DFT results

compound, symmetry, method, result
Eu2TeBr2, R-3m, r2SCAN+rVV10 shifted to the HSE06 gap, refractive index at long wavelengths 2.13; electronic permittivity 4.52; refractive index at 589 nm 2.37; birefringence at long wavelengths 0.112; birefringence at 589 nm 0.232; onset of direct absorption at 1 per μm 2.40 eV
Ag4SCl2, P21/m, r2SCAN+rVV10 shifted to the HSE06 gap, refractive index at long wavelengths 2.40; electronic permittivity 5.75; refractive index at 589 nm 2.69; birefringence at long wavelengths 0.227; birefringence at 589 nm 0.385; onset of direct absorption at 1 per μm 2.08 eV
Na4Pd(PO4)2, C2/m, r2SCAN shifted to the HSE06 gap, refractive index at long wavelengths 1.64; electronic permittivity 2.69; refractive index at 589 nm 1.66; birefringence at long wavelengths 0.192; birefringence at 589 nm 0.218; Abbe number 37
CsUF6, R-3, r2SCAN+U shifted to the HSE06 gap, refractive index at long wavelengths 1.54; electronic permittivity 2.37; refractive index at 589 nm 1.55; birefringence at long wavelengths 0.021; birefringence at 589 nm 0.022; Abbe number 58
Y2Si3O3N4 melilite, -, r2SCAN shifted to the HSE06 gap, refractive index at long wavelengths 1.99; electronic permittivity 3.97; refractive index at 589 nm 2.03; birefringence at long wavelengths 0.003; birefringence at 589 nm 0.001; Abbe number 40
CeCuBr6, C2/m, r2SCAN+rVV10 shifted to the HSE06 gap, refractive index at long wavelengths 2.16; electronic permittivity 4.67; refractive index at 589 nm 2.74; birefringence at long wavelengths 0.271; birefringence at 589 nm 0.798; onset of direct absorption at 1 per μm 2.04 eV
SrTcO3, Pm-3m, r2SCAN shifted to the HSE06 gap, refractive index at long wavelengths 2.51; electronic permittivity 6.32; refractive index at 589 nm 2.74; Abbe number 7.2; onset of direct absorption at 1 per μm 3.23 eV; calculated onset above band gap 0.36 eV
Na2PdIBr6, P1, r2SCAN+rVV10 shifted to the HSE06 gap, refractive index at long wavelengths 2.40; electronic permittivity 5.78; refractive index at 589 nm 2.79; birefringence at long wavelengths 0.486; birefringence at 589 nm 0.770; onset of direct absorption at 1 per μm 1.50 eV
KUTaS6, P312, r2SCAN+rVV10 shifted to the HSE06 gap, refractive index at long wavelengths 2.71; electronic permittivity 7.32; refractive index at 589 nm 3.40; birefringence at long wavelengths 0.399; birefringence at 589 nm 1.140; onset of direct absorption at 1 per μm 1.87 eV
β-Tl2TeO3, -, r2SCAN+rVV10 shifted to the HSE06 gap, refractive index at long wavelengths 2.35; electronic permittivity 5.51; refractive index at 589 nm 2.49; birefringence at long wavelengths 0.111; birefringence at 589 nm 0.149; Abbe number 12
Sn3O4, P42/mbc, r2SCAN shifted to the HSE06 gap, refractive index at long wavelengths 2.23; electronic permittivity 4.97; refractive index at 589 nm 2.40; birefringence at long wavelengths 0.048; birefringence at 589 nm 0.034; onset of direct absorption at 1 per μm 2.46 eV
Y5O4(SeO3)2Br3, C2/m, r2SCAN shifted to the HSE06 gap, refractive index at long wavelengths 1.96; electronic permittivity 3.83; refractive index at 589 nm 2.00; birefringence at long wavelengths 0.091; birefringence at 589 nm 0.098; Abbe number 34
C5H6N2O5, P-1, r2SCAN+rVV10 shifted to the HSE06 gap, refractive index at long wavelengths 1.75; electronic permittivity 3.06; refractive index at 589 nm 1.80; birefringence at long wavelengths 0.523; birefringence at 589 nm 0.609; Abbe number 16
RbK2CrH6, Fm-3m, r2SCAN shifted to the HSE06 gap, refractive index at long wavelengths 1.66; electronic permittivity 2.76; refractive index at 589 nm 1.69; Abbe number 31; onset of direct absorption at 1 per μm 4.96 eV; calculated onset above band gap 0.19 eV
NaCrF4, P21/c, r2SCAN+U shifted to the HSE06 gap, refractive index at long wavelengths 1.48; electronic permittivity 2.18; refractive index at 589 nm 1.49; birefringence at long wavelengths 0.040; birefringence at 589 nm 0.041; Abbe number 61
Eu3Zn2Sb3O14, R-3m, r2SCAN shifted to the HSE06 gap, refractive index at long wavelengths 1.95; electronic permittivity 3.82; refractive index at 589 nm 2.01; birefringence at long wavelengths 0.001; birefringence at 589 nm 0.007; Abbe number 21
Li2SrThSe4, P2/m, r2SCAN+rVV10 shifted to the HSE06 gap, refractive index at long wavelengths 2.42; electronic permittivity 5.85; refractive index at 589 nm 2.59; birefringence at long wavelengths 0.099; birefringence at 589 nm 0.117; onset of direct absorption at 1 per μm 3.12 eV
CsTlHgCl4, P21/m, r2SCAN+rVV10 shifted to the HSE06 gap, refractive index at long wavelengths 1.89; electronic permittivity 3.57; refractive index at 589 nm 1.94; birefringence at long wavelengths 0.104; birefringence at 589 nm 0.114; Abbe number 23
Bi5TiNbWO15, C2, r2SCAN shifted to the HSE06 gap, refractive index at long wavelengths 2.36; electronic permittivity 5.57; refractive index at 589 nm 2.45; birefringence at long wavelengths 0.047; birefringence at 589 nm 0.056; Abbe number 22
KNaPt(CN)4·3H2O, Cc, r2SCAN+rVV10 shifted to the HSE06 gap, refractive index at long wavelengths 1.87; electronic permittivity 3.50; birefringence at long wavelengths 0.301; birefringence at 589 nm 0.269; onset of direct absorption at 1 per μm 1.87 eV; calculated onset above band gap 0.01 eV
KLaS4, P4/nbm, r2SCAN+rVV10 shifted to the HSE06 gap, refractive index at long wavelengths 2.29; electronic permittivity 5.26; refractive index at 589 nm 2.42; birefringence at long wavelengths 0.306; birefringence at 589 nm 0.360; onset of direct absorption at 1 per μm 3.16 eV
SrSi(PO4)2, C2/m, r2SCAN shifted to the HSE06 gap, refractive index at long wavelengths 1.63; electronic permittivity 2.65; refractive index at 589 nm 1.64; birefringence at long wavelengths 0.028; birefringence at 589 nm 0.029; Abbe number 90
Rb5OBrCl2, Immm, r2SCAN+rVV10 shifted to the HSE06 gap, refractive index at long wavelengths 1.58; electronic permittivity 2.51; refractive index at 589 nm 1.62; birefringence at long wavelengths 0.019; birefringence at 589 nm 0.024; onset of direct absorption at 1 per μm 2.84 eV
Sr5As3H, P63/mcm, r2SCAN+rVV10 shifted to the HSE06 gap, refractive index at long wavelengths 2.79; electronic permittivity 7.80; refractive index at 589 nm 3.30; birefringence at long wavelengths 0.035; birefringence at 589 nm 0.276; onset of direct absorption at 1 per μm 1.77 eV
Zn3In2O6, R3m, r2SCAN shifted to the HSE06 gap, refractive index at long wavelengths 1.98; electronic permittivity 3.92; refractive index at 589 nm 2.10; birefringence at long wavelengths 0.021; birefringence at 589 nm 0.032; onset of direct absorption at 1 per μm 2.28 eV
DySBr, Pmmn, r2SCAN+rVV10 shifted to the HSE06 gap, refractive index at long wavelengths 2.12; electronic permittivity 4.50; refractive index at 589 nm 2.21; birefringence at long wavelengths 0.116; birefringence at 589 nm 0.153; Abbe number 18
NaUBr6, C2/c, r2SCAN+rVV10 shifted to the HSE06 gap, refractive index at long wavelengths 1.92; electronic permittivity 3.67; refractive index at 589 nm 2.00; birefringence at long wavelengths 0.008; birefringence at 589 nm 0.011; Abbe number 14
AlTe, P-3m1, r2SCAN+rVV10 shifted to the HSE06 gap, refractive index at long wavelengths 2.73; electronic permittivity 7.44; refractive index at 589 nm 3.03; birefringence at long wavelengths 0.154; birefringence at 589 nm 0.116; onset of direct absorption at 1 per μm 2.53 eV
Tl2AgRhF6, Fm-3m, r2SCAN shifted to the HSE06 gap, refractive index at long wavelengths 1.91; electronic permittivity 3.64; refractive index at 589 nm 1.97; Abbe number 21; onset of direct absorption at 1 per μm 3.70 eV; calculated onset above band gap 0.45 eV
CsAgCu2I4, I222, r2SCAN+rVV10 shifted to the HSE06 gap, refractive index at long wavelengths 2.00; electronic permittivity 4.01; refractive index at 589 nm 2.08; birefringence at long wavelengths 0.093; birefringence at 589 nm 0.093; Abbe number 18
NbBr3Cl, C2/m, r2SCAN+rVV10 shifted to the HSE06 gap, refractive index at long wavelengths 2.41; electronic permittivity 5.81; refractive index at 589 nm 2.71; birefringence at long wavelengths 0.513; birefringence at 589 nm 0.775; onset of direct absorption at 1 per μm 2.38 eV
RaTe2, I4/mcm, r2SCAN+rVV10 shifted to the HSE06 gap, refractive index at long wavelengths 2.64; electronic permittivity 6.94; refractive index at 589 nm 3.10; birefringence at long wavelengths 0.465; birefringence at 589 nm 0.738; onset of direct absorption at 1 per μm 1.98 eV